## FeRh [P4/nmm], (001) surface
r2SCAN results
workfunction: 4.24 eV

## GaCuTeS [Cc, monoclinic]
r2SCAN results
net magnetic moment μ: 0.00 Bohr magnetons per atom

## Sc4Ge3 (scandium germanide) [I-43d, cubic]
r2SCAN results
volume per atom: 20.1 Å³ per atom

## Hg3In2O6 (mercury indium oxide) [C2/m, monoclinic], no spin
r2SCAN results
volume per atom: 16.2 Å³ per atom

## Cs2TeBrClF4 [C2/c, monoclinic]
r2SCAN results
E_form: -2.24 eV atom⁻¹

## SrZnSe2 (strontium zinc selenide) [Pnma, orthorhombic]
r2SCAN results
E_form: -1.53 eV atom⁻¹

## K2HgCd2Te4 (potassium mercury cadmium telluride) [C2/c, monoclinic]
r²SCAN+rVV10 results
calculated minimum direct energy gap: 2.06 eV

## Li3Ni2ZnAs3 [Amm2]
r²SCAN+rVV10 results
ρ_calc: 5.53 g cm⁻³
cohesive energy (E_coh): 3.33 eV atom⁻¹
electronic density of states at the Fermi level N(E_F): 0.445 per eV per atom

## TcSi23O47F [P1]
r2SCAN results
volume per atom: 12.7 Å³ per atom

## Se2O5 (diselenium pentoxide) [P21/c, monoclinic]
G0W0 with spin-orbit coupling results
calculated VBM–CBM gap: 5.74 eV

## La5Si4 (lanthanum silicide) [Pnma, orthorhombic]
r2SCAN results
shear modulus μ: 28 GPa
modulus of elasticity: 71 GPa

## CuAlMo2O8 (copper aluminum molybdenum oxide) [P-1, triclinic]
HSE06 results
calculated VBM–CBM gap: 3.59 eV

## NdCuZn [Pnma]
r2SCAN results
ρ_calc: 7.62 g cm⁻³
energy relative to competing phases: 5 meV per atom
electronic density of states at the Fermi level N(E_F): 0.59 per eV per atom

## ScGa3Al2 [P-3m1]
r2SCAN results
ρ_calc: 5.04 g cm⁻³
cohesive energy (E_coh): 3.57 eV atom⁻¹
electronic density of states at the Fermi level N(E_F): 0.50 per eV per atom

## PbBi2Te7 (lead bismuth telluride) [P-3m1, trigonal], neutral Bi monovacancy (VBi), Bi-rich
r²SCAN+rVV10 results
ΔE_f: 2.15 eV

## RbNbO3 (rubidium niobate) [Pm-3m, cubic]
r²SCAN+rVV10 results
shear modulus μ: 130 GPa
modulus of elasticity: 320 GPa

## BiMg2VO6 [Cmcm]
derived from HSE06, and from the study of self-trapping (r²SCAN+rVV10, with the carrier's self-interaction removed) results
calculated band-gap energy reduced by the depth of the small hole polaron level: 2.70 eV

## KCuZrSe3 (potassium copper zirconium selenide) [Cmcm, orthorhombic], (010) face, against: TiO2
HSE06, as a correction to r²SCAN+rVV10 results
HSE06 depth of the valence band maximum below the vacuum level: 2.45 eV
E_vac − E_C (HSE06): 1.46 eV

## Ti2CN4 [Immm, orthorhombic], (100) face
r2SCAN results
surface energy σ: 0.66 J m-2

## TiMg4Ge3O12 [R-3, rhombohedral]
r2SCAN results
net magnetic moment μ: 0.00 Bohr magnetons per atom

## LuBiMg2O6 (lutetium bismuth magnesium oxide) [R3, rhombohedral], (11-20) face, on: anion
r2SCAN results
H adsorption energy at an anion site: -2.58 eV

## TiPt6Sn intermetallic [P4/mmm, tetragonal]
r2SCAN results
ρ_calc: 17.68 g cm⁻³
energy relative to competing phases: -3 meV per atom
cohesive energy (E_coh): 5.92 eV atom⁻¹
electronic density of states at the Fermi level N(E_F): 0.30 per eV per atom

## Ta7B2C6 [P-3m1, trigonal], (10-15) face
r2SCAN results
workfunction: 3.73 eV

## BaSi2 [P6/mmm], face: (0 0 1)
r²SCAN+rVV10 results
proportion of the equilibrium crystal habit covered by {0001} faces: 0.0 %

## MgBe2S3 (magnesium beryllium sulfide) [Cc, monoclinic], P substitutional on S (PS)
r²SCAN, against HSE06's band edges results
donor ionization energy: 2.83 eV
ionization energy of the deepest defect level, measured from the nearer band edge: 1.79 eV
acceptor ionization energy: 1.79 eV
classical carrier capture barrier ΔE_b: 1.52 eV
photon energy at the acceptor emission maximum: 1.79 eV

## rock-salt InN [Fm-3m]
r²SCAN+rVV10 results
ρ_calc: 8.56 g cm⁻³
energy relative to competing phases: 133 meV per atom
cohesive energy (E_coh): 3.74 eV atom⁻¹
experiment: InN (hexagonal, P63mc): density 6.88 g/cm³ (298 K); InN (wurtzite, P63mc): cohesive energy 3.99 eV per atom

## Zr12CsSi12Sb8Te4 [Fmmm, orthorhombic]
r²SCAN+rVV10 results
⟨γ⟩_Wulff: 0.46 J m-2
proportion of the equilibrium particle surface occupied by the dominant facet type: 72 %
flatness of the minimum-surface-energy crystal shape: 4.71
elongation of the Wulff shape: 1.14
equilibrium crystal shape (ECS) sphericity Ψ: 0.61
formation energy at a particle size of 5 nm: -0.606 eV atom⁻¹

## Ca2HfO4 (calcium hafnium oxide) [Pbca, orthorhombic]
r2SCAN results
incompressibility: 137 GPa

## ErY2CuO6 (erbium yttrium copper oxide) [P-1, triclinic], neutral O monovacancy (VO), O-rich
r2SCAN results
ΔE_f: 2.22 eV

## Pb2Mg31Zr15O64 (lead magnesium zirconium oxide) [Pm, monoclinic]
HSE06 results
calculated VBM–CBM gap: 2.80 eV

## PbY8Sc7O32 [Pm, monoclinic]
HSE06 results
calculated VBM–CBM gap: 1.95 eV

## ilmenite-type SnTiO3 [R-3, rhombohedral]
r2SCAN results
ρ_calc: 4.43 g cm⁻³
energy relative to competing phases: 11 meV per atom
cohesive energy (E_coh): 5.84 eV atom⁻¹